First-principles data

compound	space group	case	functional	remark	E_surf [J m-2]	measured
MnIr5	C2/m	(010) face	r2SCAN meta-GGA	-	2.76	-
Ruddlesden-Popper Ba2SnO4	I4/mmm	(001) surface	r2SCAN meta-GGA	-	0.55	-
LiCu2P2	I4/mmm	(102) face	r2SCAN meta-GGA	-	0.77	-
In2GeS	I-42d	(110) surface	r2SCAN+rVV10	-	0.62	-
neodymium ferrite	Pnma	(001) face	r2SCAN+U	-	1.42	-
A-site-ordered perovskite SrCu3Fe4O12	-	(301) face	r2SCAN meta-GGA	-	1.22	-
Pd15PtCd4	P4/mmm	(113) face	r2SCAN meta-GGA	-	1.46	-
Hg3BeS4	I-42m	(114) face	r2SCAN meta-GGA	-	0.36	-
LiAgF4	C2/c	(101) surface	r2SCAN meta-GGA	-	0.38	-
Ba2Ta5O9	P4/mmm	(101) face	r2SCAN meta-GGA	-	1.58	-
FeIr5	Cmmm	(111) face	r2SCAN+rVV10	-	3.24	-
ThFe4Co	P-6m2	(11-22) surface	r2SCAN meta-GGA	-	2.12	-
Sc2Au2Sn	P4/mbm	(101) face	r2SCAN meta-GGA	-	1.26	-
dimagnesium silicate	Cmc2_1	(131) face	r2SCAN meta-GGA	-	0.93	-
CsLiSO3·2H2O	Cm	(110) face	r2SCAN meta-GGA	-	0.33	-
TlCu4S3	P4/mmm	(102) face	r2SCAN meta-GGA	-	0.26	-
tetragonal tungsten bronze Ba3Nb5O15	-	(110) face	r2SCAN meta-GGA	-	1.02	-
Li2O	Fm-3m	(111) surface	r2SCAN meta-GGA	-	0.66	-
C15 CaPt2	Fd-3m	(211) face	r2SCAN meta-GGA	-	1.46	-
MnGa2F6	Pnma	(021) surface	r2SCAN+U	perhaps lowered by a distortion	0.43	-
Ti2MoC2	C2/m	(101) face	r2SCAN meta-GGA	-	2.19	-
FeCo2Sn3	Pmma	(212) face	r2SCAN meta-GGA	-	1.10	-
PbMgGa2N4	I-42m	(213) surface	r2SCAN meta-GGA	may be polar	1.69	-
BaSrYNbO6	F-43m	(110) face	r2SCAN meta-GGA	-	1.42	-
Zr4TaAl3	I4/mcm	(411) surface	r2SCAN meta-GGA	-	1.95	-
CaSO4·2H2O	C2/c	(021) surface	r2SCAN+rVV10	-	0.40	CaSO4(H2O)2 (selenite, C2/c): surface energy = 0.358 J/m² (in air, lamellar cleavage plane)
MgGa2SnN4	I-4	(102) face	r2SCAN meta-GGA	-	1.90	-
CdAl4Sb4S	I-4	(312) surface	r2SCAN+rVV10	-	0.64	-
Zr2ON2	C2/m	(40-1) surface	r2SCAN meta-GGA	-	1.36	-
Sb3AsTe3	R3m	(10-14) face	r2SCAN meta-GGA	-	0.28	-
NaAu3O4	Pm-3n	(211) surface	r2SCAN meta-GGA	-	0.56	-
cubic antiperovskite Sr3PN	-	(211) face	r2SCAN+rVV10	perhaps lowered by a distortion	0.83	-